First-principles data

transition-state theory on r2SCAN+rVV10 gives the reaction WOCl4 → WOCl4* (between the inhibitors) at a full inhibitor layer of butanethiol (bound by BuSH → C4H9S* + ½ H2; 6.1 per nm²), less one molecule per cell, on pristine W(110) (1.48 nm² cell, gas at 10 Pa) (remark: not checked against measurements; a lower path may exist; from a constrained structure, not a true saddle; its electronic state is in doubt; the adsorbed precursor is ionized, so this holds only at about one per cell; the inhibitors move aside, over an unknown barrier; the reference layer relaxed to a lower form; the top may be a constrained point on the way into the layer; with estimated vibrations) a log₁₀ of the net reaction rate per surface site (s⁻¹) at 250 °C, side reactions ignored of 4.1, a log₁₀ of the net reaction rate per surface site (s⁻¹) at 400 °C, side reactions ignored of 4.0 and a log₁₀ of the net reaction rate per surface site (s⁻¹) at 550 °C, side reactions ignored of 3.8.

transition-state theory on rev-vdW-DF2//r2SCAN+rVV10 gives the reaction [C6H6N]* + InMe3 → Me* + [C6H6N]InMe2 (InMe3 = trimethylindium) at a full inhibitor layer of aniline (bound by aniline + OH* → C6H6N* + H2O; 4.5 per nm²) on amorphous Al₂O₃ surface with an OH density of 7.2 nm⁻² (1.11 nm² cell, gas at 10 Pa) (remark: not checked against measurements; one patch of a glass that a learned potential made; the slab has a lower form; with estimated vibrations) a log₁₀ of the net reaction rate per surface site (s⁻¹) at 150 °C, side reactions ignored of -25.5, a log₁₀ of the net reaction rate per surface site (s⁻¹) at 250 °C, side reactions ignored of -21.3 and a log₁₀ of the net reaction rate per surface site (s⁻¹) at 350 °C, side reactions ignored of -18.4.

transition-state theory on optB88-vdW//r2SCAN+rVV10 gives the reaction C11H19O2* + H2O → Hthd + OH* at a full inhibitor layer of 2,2,6,6-tetramethyl-3,5-heptanedione (enol) (bound by Hthd + OH* → C11H19O2* + H2O; 1.7 per nm²) on amorphous HfO₂ surface with an OH density of 6.7 nm⁻² (1.19 nm² cell, gas at 10 Pa) (remark: r2SCAN+rVV10 missed its lab check on layers' densities and losses; crowded by its periodic images; one patch of a glass that a learned potential made) a log₁₀ of the net reaction rate per surface site (s⁻¹) at 150 °C, side reactions ignored of -9.8, a log₁₀ of the net reaction rate per surface site (s⁻¹) at 250 °C, side reactions ignored of -7.3, a log₁₀ of the net reaction rate per surface site (s⁻¹) at 350 °C, side reactions ignored of -6.0 and a log₁₀ of the net reaction rate per surface site (s⁻¹) at 450 °C, side reactions ignored of -5.0.

transition-state theory on optB88-vdW//r2SCAN+rVV10 gives the reaction O-H* + Cu(hfac)2 → O-Cu(hfac)* + Hhfac (Cu(hfac)2 = bis(hexafluoroacetylacetonato)copper) on amorphous SiO₂ surface with an OH density of 4.1 nm⁻² (2.90 nm² cell, gas at 10 Pa) (remark: r2SCAN+rVV10 missed its lab check on sticking probabilities; one patch of a glass that a learned potential made; the slab has a lower form) a log₁₀ of the net reaction rate per surface site (s⁻¹) at 150 °C, side reactions ignored of -0.1, a log₁₀ of the net reaction rate per surface site (s⁻¹) at 250 °C, side reactions ignored of 2.6, a log₁₀ of the net reaction rate per surface site (s⁻¹) at 350 °C, side reactions ignored of 2.2 and a log₁₀ of the net reaction rate per surface site (s⁻¹) at 450 °C, side reactions ignored of 1.5.

transition-state theory on optB88-vdW//r2SCAN+rVV10 gives the reaction C11H19O2* + H2O → Hthd + OH* at a full inhibitor layer of 2,2,6,6-tetramethyl-3,5-heptanedione (enol) (bound by Hthd + NH2* → C11H19O2* + NH3; 1.7 per nm²) on amorphous Si3N4 with 4.3 NH2 and 4.3 NH per nm² (1.16 nm² cell, gas at 10 Pa) (remark: r2SCAN+rVV10 missed its lab check on layers' densities and losses; crowded by its periodic images; its edge-sharing tetrahedra may be unusually reactive; one patch of a glass that a learned potential made; the slab has a lower form) a log₁₀ of the net reaction rate per surface site (s⁻¹) at 150 °C, side reactions ignored of -7.2, a log₁₀ of the net reaction rate per surface site (s⁻¹) at 250 °C, side reactions ignored of -6.0, a log₁₀ of the net reaction rate per surface site (s⁻¹) at 350 °C, side reactions ignored of -5.1 and a log₁₀ of the net reaction rate per surface site (s⁻¹) at 450 °C, side reactions ignored of -4.5.

transition-state theory on optB88-vdW//r2SCAN+rVV10 predicts that the reaction C2H5S* → C2H5* + S* at a full inhibitor layer of diethyl disulfide (bound by Et2S2 → 2 C2H5S*; 2.8 per nm²) on bare (100) face of TiN (1.78 nm² cell) (remark: r2SCAN+rVV10 missed its lab check on layers' densities and losses; a lower path may exist; the loss may only thin the layer; the product can fall back, so it assumes a further step that takes 1 s; the products may lie far above their lowest places; with estimated vibrations) has a log₁₀ of the net reaction rate per surface site (s⁻¹) at 150 °C, side reactions ignored of -15.8, a log₁₀ of the net reaction rate per surface site (s⁻¹) at 250 °C, side reactions ignored of -12.7, a log₁₀ of the net reaction rate per surface site (s⁻¹) at 350 °C, side reactions ignored of -10.7 and a log₁₀ of the net reaction rate per surface site (s⁻¹) at 450 °C, side reactions ignored of -9.2.

transition-state theory on optB88-vdW//r2SCAN+rVV10 gives the reaction RuO(μ-O)2* + H2 → RuH(OH)(μ-O)2* on Si(100)-(2×1), with one H on each dimer atom, carrying the product of RuO4 → RuO3* + O* (with further changes of bonds, opening one of the surface's Si-Si bonds, with one of its O inserted into a bond of the surface) (1.18 nm² cell, gas at 10 Pa) (remark: not checked against measurements; its electronic state is in doubt; other bonds change too; the precursor's own reaction is doubtful; the product can fall back, so it assumes a further step that takes 1 s; the reference surface relaxed to a lower form; the surface rearranged as it relaxed) a log₁₀ of the net reaction rate per surface site (s⁻¹) at 150 °C, side reactions ignored of -1.7, a log₁₀ of the net reaction rate per surface site (s⁻¹) at 250 °C, side reactions ignored of -1.4, a log₁₀ of the net reaction rate per surface site (s⁻¹) at 350 °C, side reactions ignored of -2.6 and a log₁₀ of the net reaction rate per surface site (s⁻¹) at 450 °C, side reactions ignored of -3.7.

transition-state theory on rev-vdW-DF2//r2SCAN+rVV10 gives the reaction MoOCl3* + H2 → MoHOCl2* + HCl on amorphous MoO3 with 4.1 OH per nm² (a model of molybdenum's native oxide), carrying the product of MoOCl4 → MoOCl3* + Cl* (1.46 nm² cell, gas at 10 Pa) (remark: not checked against measurements; a higher saddle may lie on the way; a lower path may exist; one patch of a glass that a learned potential made; the precursor's own reaction is doubtful) a log₁₀ of the net reaction rate per surface site (s⁻¹) at 150 °C, side reactions ignored of -14.1, a log₁₀ of the net reaction rate per surface site (s⁻¹) at 250 °C, side reactions ignored of -10.9, a log₁₀ of the net reaction rate per surface site (s⁻¹) at 350 °C, side reactions ignored of -8.8 and a log₁₀ of the net reaction rate per surface site (s⁻¹) at 450 °C, side reactions ignored of -7.2.

transition-state theory on rev-vdW-DF2//r2SCAN+rVV10 predicts that the reaction CoCp2 → Co(C5H5)* + C5H5* (CoCp2 = bis(cyclopentadienyl)cobalt) at a full inhibitor layer of butanethiol (bound by BuSH → C4H9S* + ½ H2; 5.7 per nm²), less one molecule per cell, on pristine Ru(0001) (1.57 nm² cell, gas at 10 Pa) (remark: not checked against measurements; an upper limit; from a constrained structure, not a true saddle; the final products' energy is unknown; the true top may be higher; with estimated vibrations) has a log₁₀ of the net reaction rate per surface site (s⁻¹) at 150 °C, side reactions ignored of -17.3, a log₁₀ of the net reaction rate per surface site (s⁻¹) at 250 °C, side reactions ignored of -14.2 and a log₁₀ of the net reaction rate per surface site (s⁻¹) at 350 °C, side reactions ignored of -12.1.

transition-state theory on r2SCAN+rVV10 predicts that the reaction O-H* + HfCl4 → O-HfCl3* + HCl at a full inhibitor layer of acetylacetone (enol) (bound by Hacac + OH* → C5H7O2* + H2O; 2.8 per nm²), less one molecule per cell, on Cu₂O(100) with bridging OH at an areal density of 5.6/nm², standing in for copper's native oxide (1.43 nm² cell, gas at 10 Pa) (remark: not checked against measurements; the inhibitors move aside, over an unknown barrier; with estimated vibrations) has a log₁₀ of the net reaction rate per surface site (s⁻¹) at 150 °C, side reactions ignored of -0.1, a log₁₀ of the net reaction rate per surface site (s⁻¹) at 250 °C, side reactions ignored of 2.4 and a log₁₀ of the net reaction rate per surface site (s⁻¹) at 350 °C, side reactions ignored of 3.8.

transition-state theory on HSE06-D3(BJ)//r2SCAN+rVV10 gives the reaction MoCl5 → MoCl4* + Cl* at a full inhibitor layer of ethanol (bound by EtOH + OH* → C2H5O* + H2O; 4.5 per nm²), less one molecule per cell, on hydroxylated monoclinic ZrO₂(1̄11) facet bearing 4.5 bridging OH groups per square nanometer (1.33 nm² cell, gas at 10 Pa) (remark: not checked against measurements; from a constrained structure, not a true saddle; in the adsorbed product the ligand only bridges to the surface; no saddle was found; other bonds change too; the product can fall back, so it assumes a further step that takes 1 s; with estimated vibrations) a log₁₀ of the net reaction rate per surface site (s⁻¹) at 250 °C, side reactions ignored of 4.1, a log₁₀ of the net reaction rate per surface site (s⁻¹) at 400 °C, side reactions ignored of 4.1 and a log₁₀ of the net reaction rate per surface site (s⁻¹) at 550 °C, side reactions ignored of 4.0.

transition-state theory on r2SCAN+rVV10 predicts that the reaction CCTBA → Co2(CO)5(C6H10)* + CO* (CCTBA = dicobalt hexacarbonyl tert-butylacetylene) at a full inhibitor layer of aniline (bound by aniline → C6H6N* + ½ H2; 5.4 per nm²), less one molecule per cell, on pristine Cu(111) (1.48 nm² cell, gas at 10 Pa) (remark: not checked against measurements; a higher saddle may lie on the way; a product has no bond to the surface, and might desorb; a surface atom is drawn up, over an unknown barrier; an unconfirmed saddle; the product can fall back, so it assumes a further step that takes 1 s; with estimated vibrations) has a log₁₀ of the net reaction rate per surface site (s⁻¹) at 150 °C, side reactions ignored of -28.0, a log₁₀ of the net reaction rate per surface site (s⁻¹) at 250 °C, side reactions ignored of -25.1 and a log₁₀ of the net reaction rate per surface site (s⁻¹) at 350 °C, side reactions ignored of -23.3.

transition-state theory on rev-vdW-DF2//r2SCAN+rVV10 gives the reaction Si-H* + RuO4 → Si-(RuO4·H)* on H-covered Si₀.₅Ge₀.₅(100)-(2×1) in which both atoms of every dimer carry one H each (1.22 nm² cell, gas at 10 Pa) (remark: this method missed its lab check on sticking probabilities; a lower, reacted state exists; one random arrangement of the alloy) a log₁₀ of the net reaction rate per surface site (s⁻¹) at 150 °C, side reactions ignored of 4.2, a log₁₀ of the net reaction rate per surface site (s⁻¹) at 250 °C, side reactions ignored of 3.9, a log₁₀ of the net reaction rate per surface site (s⁻¹) at 350 °C, side reactions ignored of 3.7 and a log₁₀ of the net reaction rate per surface site (s⁻¹) at 450 °C, side reactions ignored of 3.4.

transition-state theory on rev-vdW-DF2//r2SCAN+rVV10 predicts that the reaction Hf(NMe2)4 → Hf(NMe2)3* + NMe2* (Hf(NMe2)4 = tetrakis(dimethylamido)hafnium) at a full inhibitor layer of butanal (bound by butanal → C4H7O* + ½ H2; 6.1 per nm²) on pristine Co(0001) (1.47 nm² cell, gas at 10 Pa) (remark: not checked against measurements; a structure isn't fully relaxed; from a constrained structure, not a true saddle; the final products' energy is unknown; with estimated vibrations) has a log₁₀ of the net reaction rate per surface site (s⁻¹) at 150 °C, side reactions ignored of -74.7, a log₁₀ of the net reaction rate per surface site (s⁻¹) at 250 °C, side reactions ignored of -61.5 and a log₁₀ of the net reaction rate per surface site (s⁻¹) at 350 °C, side reactions ignored of -52.5.

transition-state theory on HSE06-D3(BJ)//r2SCAN+rVV10 predicts that the reaction Ru(tmm)(CO)3 → Ru(tmm)(CO)2* + CO (Ru(tmm)(CO)3 = tricarbonyl(trimethylenemethane)ruthenium) at a full inhibitor layer of butanethiol (bound by BuSH + OH* → C4H9S* + H2O; 5.7 per nm²) on wz-CoO(0001) with 5.7 bridging OH nm⁻², as a model of the native oxide on cobalt (1.40 nm² cell, gas at 10 Pa) (remark: not checked against measurements; a structure isn't fully relaxed; from a constrained structure, not a true saddle; the final products' energy is unknown; with estimated vibrations) has a log₁₀ of the net reaction rate per surface site (s⁻¹) at 150 °C, side reactions ignored of -103.6, a log₁₀ of the net reaction rate per surface site (s⁻¹) at 250 °C, side reactions ignored of -83.9 and a log₁₀ of the net reaction rate per surface site (s⁻¹) at 350 °C, side reactions ignored of -70.5.

transition-state theory on r2SCAN+rVV10 gives the reaction Mo(C6H6)2 → Mo(C6H6)* + C6H6* on bare cubic TaN(100), distorted (1.54 nm² cell, gas at 10 Pa) (remark: this method missed its lab check on sticking probabilities; a lower, reacted state exists; a structure isn't fully relaxed; crowded by its periodic images; from a constrained structure, not a true saddle; its electronic state is in doubt; the ideal slab's distortion is peculiar to this cell; with estimated vibrations) a log₁₀ of the net reaction rate per surface site (s⁻¹) at 150 °C, side reactions ignored of 4.2, a log₁₀ of the net reaction rate per surface site (s⁻¹) at 250 °C, side reactions ignored of 4.2, a log₁₀ of the net reaction rate per surface site (s⁻¹) at 350 °C, side reactions ignored of 4.1 and a log₁₀ of the net reaction rate per surface site (s⁻¹) at 450 °C, side reactions ignored of 4.1.